First-principles data

Compound & Symmetry & System & Functional & Remark & Result \\
\hline
In$_{2}$O$_{3}$ with an amorphous structure & - & H atom (neighbours In at 1.94 Å (which has 5 O), In at 2.03 Å (5 O); nearest O at 2.48 and 2.59 Å) at an O vacancy holding one H (charge +1; as H on metal; the missing O was bonded to 4 In; nearest metals In at 2.0 Å, In at 2.1 Å, In at 2.4 Å, In at 2.4 Å and In at 3.7 Å) & HSE06 on r²SCAN geometries & such values missed their lab check, which had only other elements; a learned potential made the glass & ²H QCC (C_Q) 0.047 MHz; quadrupolar asymmetry parameter η$_{Q}$ 0.15 \\
magnesium oxide & Fm$\bar{3}$m & H-H pair ($\mathrm{H_{i}}$–$\mathrm{H_{i}}$), lowest formation energy configuration for each q & DD-r²SCAN & the pair may not be bound; not checked against measurements & minimum principal component of the elastic dipole tensor, charge state -2, Fermi level at the valence band maximum (positive for expansion) 21.7 eV; intermediate principal value of the force dipole tensor (elastic dipole, positive for dilation of the crystal) in the -2 charge state, E$_{F}$ at the valence band top 27.8 eV; largest principal elastic dipole component, q = -2, Fermi level referenced to and set at the VBM (positive sign for lattice dilation) 28.4 eV \\
reaction H2* → 2 H* on Ni-terminated δ-Ni2Si(100) (axes b < a < c) & - & - & r²SCAN+rVV10//rev-vdW-DF2 & not checked against measurements & Δ$_{r}$E for separately adsorbed species 0.05 eV \\
gaseous nPrOH & - & name: 1-propanol & binary-encounter-Bethe (BEB) theory on Hartree-Fock orbitals with an ωB97M-V threshold & not checked against measurements & position of the maximum in the electron ionisation cross-section 81 eV \\
bare tungsten(110) & - & MoOCl4 adsorbed on a full inhibitor layer of butanal (bound by butanal → C4H7O* + ½ H2; 4.0 per nm²), 1.48 nm² surface unit cell & transition-state theory on rev-vdW-DF2//r²SCAN+rVV10 & not checked against measurements; it binds more strongly between the inhibitors; rates may be too high at low temperature; the adsorbed precursor is ionized, so this holds only at about one per cell; with estimated vibrations & activation energy for molecular desorption from the Arrhenius equation at 400 °C 0.92 eV; 250 °C rate constant for desorption as the intact molecule, as log10(k/s⁻¹) 7.7; 400 °C rate constant for desorption as the intact molecule, as log10(k/s⁻¹) 9.7; 550 °C rate constant for desorption as the intact molecule, as log10(k/s⁻¹) 10.9 \\
clean TiN(100) & - & reaction [C4H9S]* + MoCl5 → Cl* + [C4H9S]MoCl4 at a full inhibitor layer of butanethiol (bound by BuSH → C4H9S* + ½ H2; 5.6 per nm²), less one molecule per cell,, A = 1.78 nm², P = 10 Pa & transition-state theory on r²SCAN+rVV10 & not checked against measurements; from a constrained structure, not a true saddle; the adsorbed precursor is ionized, so this holds only at about one per cell; the reference layer relaxed to a lower form; the top may be a constrained point on the way into the layer; with estimated vibrations & Arrhenius E$_{a}$ of the reaction from the adsorbed state at 400 °C 0.62 eV; log10 of the pre-exponential factor for the reaction from the adsorbed state in s⁻¹ at 400 °C 12.2; log10 of the rate constant from the adsorbed state in s⁻¹ at 400 °C 7.5 \\
rhombohedral-stacked WS$_{2}$ bilayer in the AbA BcB configuration & - & site order bottom to top, uppercase = anion, E$_{ext}$ = D/ε0 along +z (up), fixed ions & rev-vdW-DF2 & not checked against measurements & out-of-plane electronic polarizability per unit area divided by ε_0 (slope of potential step vs. field) 10.38 Å \\
gaseous Ta(NtBu)(OEt)3 & - & - & PBE0-D3(BJ) & - & Ta-N bond length (central atom to ligand) 1.767 Å; Ta-O bond length (central atom to ligand) 1.898 Å; q(Ta) of the central atom, IAO 1.60 e; QTAIM charge on the central Ta 2.75 e \\
Mo & Im-3m & jump of one solute Cr atom into a neighboring Mo vacancy, 2.73 Å jump with fractional vector 0.5, 0.5, 0.5 & PBEsol + a wind-force scattering model & the same calculation in r2SCAN missed its lab check; rough, as the atom's moment jumps along the path; the functionals differ widely; its sign is often wrong in transition metals & electron-wind coefficient K = Z*$_{wind}$ ρ for current along the jump (negative for a push along the electron flow) -60 μΩ-cm \\
reaction Me-amd* + HI* → HMe-amd* + I* on Cu(111) & - & HMe-amd: N,N'-dimethylacetamidine, Me-amd: N,N'-dimethylacetamidinate & harmonic transition-state theory on rev-vdW-DF2 & this method missed its lab check on barriers; probably too high; no saddle, as the path falls straight to the products & 200 °C forward rate constant per site at unit coverages, log10(k/s⁻¹) 13.0; 300 °C forward rate constant per site at unit coverages, log10(k/s⁻¹) 13.1; 400 °C forward rate constant per site at unit coverages, log10(k/s⁻¹) 13.1; log₁₀(k_−1/s⁻¹), reverse step, per site with θ = 1 for each reacting adsorbate, T = 300 °C 1.0 \\
substitutional F on the O site in amorphous In-Zn-O (In:Zn = 5:1) & - & on a threefold O site with Zn (1.86, 1.98 Å) and In (2.04 Å) neighbors in the defect-free host, Fermi energy at the conduction band edge, with respect to ½F$_{2}$ and ½O$_{2}$ & HISS & a learned potential made the glass; not checked against measurements; one site in one model; the ion has left its site, so it's more like an interstitial near a neutral vacancy; includes a lasting rearrangement of the glass & E$_{form}$, charge state -1 -0.48 eV \\
gas-phase dissociation Al(vinyl)Cl⁻ → AlCl⁻ + C2H3 & - & - & ωB97M-V//ωB97X-D3(BJ) & not checked against measurements & reaction energy for dissociation at 0 K 3.39 eV \\
gas-phase dissociative ionization e⁻ + ZnMePh → ZnMe⁺ + Ph + 2 e⁻ & - & - & r²SCAN-D4//ωB97X-D3(BJ) & not checked against measurements & thermodynamic threshold (T = 0 K) 10.74 eV \\
parallel two-layer stack with GaSe (AbbA) below and PtSe$_{2}$ (BcA) above & - & sites labeled bottom to top, uppercase for anions and lowercase for cations, strained to the same lattice parameter & HSE06 on r²SCAN+rVV10 geometries & not checked against measurements & calculated bandgap energy 1.77 eV \\
the gas-phase dissociative ionization e⁻ + SiMe3(NC4H8) → SiMe2(NC4H8) + CH3⁺ + 2 e⁻ & - & ligand: pyrrolidino & CCSD(T)//ωB97X-D3(BJ) & not checked against measurements & thermodynamic threshold (T = 0 K) 13.68 eV \\
N on O's site in amorphous In-Ga-Zn oxide (In:Ga:Zn = 1:4:1) & - & Fermi level at the conduction band minimum, against ½N2 and ½O2 & r2SCAN & a learned potential made the glass; not checked against measurements, and a related check on crystals missed; a single hole may be bound too weakly & standard deviation of the formation energy over sites, charge state 0 0.18 eV \\
freestanding (101)-oriented HfO$_{2}$ thin film 8 cation layers thick, cut from the ferroelectric orthorhombic Pca2_1 phase & - & bulk polarization along c, 1×2 supercell, OH⁻ on the positive termination and H⁺ on the negative one, each at a coverage of 3 per 73 Å² cell & one-shot HSE06 on r²SCAN+rVV10 orbitals and geometries & this method missed its lab check; sensitive to the arrangement of H; the k-mesh can miss a band edge & ionisation energy I from bulk E$_{v}$ at the surface with positive bound charge 7.37 eV; bulk-based ionization potential (IP) of the negative polar face 6.55 eV \\
tetragonal (P42/nmc) HfO$_{2}$ co-doped with Gd on 12.5% and Ti on 6.25% of the cation sites, with compensating vacancies on 3.12% of the O sites & - & zero pressure, one Hf$_{26}$Gd$_{4}$Ti$_{2}$O$_{62}$ SQS & r2SCAN & not checked against measurements; the tetragonal cell is distorted, and is tetragonal only on average; nearer to cubic than to tetragonal & pseudocubic lattice parameter, shortest axis 5.117 Å; b$_{pc}$ (a$_{pc}$ ≤ b$_{pc}$ ≤ c$_{pc}$) 5.130 Å; longest pseudocubic lattice constant 5.145 Å \\
Re2Al & I4/mmm & 0.2 at.% excess Al & PBEsol + transition-state theory with r²SCAN vibrations & the same calculation in r2SCAN missed its lab check on diffusion in compounds; a lower path may exist & Arrhenius activation energy of the c-axis mass-transport diffusion coefficient of Al (not the tracer coefficient) at 300 °C 5.60 eV; log10 of the mass-transport (non-tracer) diffusion coefficient of Al along the c axis in cm²/s at 100 °C -77.5; log10 of the mass-transport (non-tracer) diffusion coefficient of Al along the c axis in cm²/s at 300 °C -51.1; log10 of the mass-transport (non-tracer) diffusion coefficient of Al along the c axis in cm²/s at 400 °C -43.8 \\
P42/nmc-phase Hf$_{0.5}$Zr$_{0.5}$O$_{2}$ whose cation sites are 3.12% Sr and whose O sites are 1.56% vacant, the vacancies compensating the dopant & - & epitaxial constraint: polar phase (001), biaxial strain -2%, orientation of lowest energy for this phase, 1 SQS, Zr$_{16}$Hf$_{15}$SrO$_{63}$ & r²SCAN+rVV10 & not checked against measurements & calculated bandgap energy (counting any defect levels) 4.54 eV \\
molybdenum phosphide & P$\bar{6}$m2 & free-standing 1.75 nm thick (0001) film, 11 atomic layers, P-terminated on both sides, T = 300 K, transport along [11$\bar{2}$0] & PBEsol + non-self-consistent spin-orbit coupling on rescaled r²SCAN geometries & not checked against measurements & ballistic Landauer conductance per width 11.6 G₀/nm; area-specific ballistic conductance G$_{bal}$/A 0.517 ×10¹⁵ S/m²; ballistic conductance per unit area relative to bulk 0.825; conductivity relative to bulk at the same constant relaxation time 0.513 \\
wurtzite aluminum nitride & - & P at the N position ($\mathrm{P_{N}}$), charge +3, spin 1/2, about C1 symmetry, nucleus: Al with 3 N at 1.83 to 1.85 Å and 1 P at 2.51 Å, 2.51 Å from the atom with the most spin & r²SCAN on HSE06 geometries & a lower, rearranged state exists; the isotropic part lacks core polarization & ²⁷Al isotropic hyperfine coupling constant 1.87 MHz; axial part b of the aluminum-27 hyperfine interaction (A∥ = A$_{iso}$ + 2b) 6.82 MHz \\
gaseous InCl3(CO)⁺ & - & doublet, cation of: carbonyltrichloroindium & ωB97X-D3(BJ) & - & zero point energy (ZPE) 0.284 eV; lowest harmonic wavenumber ν̃_min 46 cm-1; highest harmonic frequency 2364 cm-1 \\
MeNH2 adsorbed on amorphous Al2O3 with 7.2 OH per nm² & - & non-dissociative adsorption, θ = 0.90 nm⁻² & r²SCAN+rVV10 & not checked against measurements; one small patch, and a learned potential made the glass; the surface is metastable, as it has a lower form & binding energy to the surface (negative if bound) -1.44 eV \\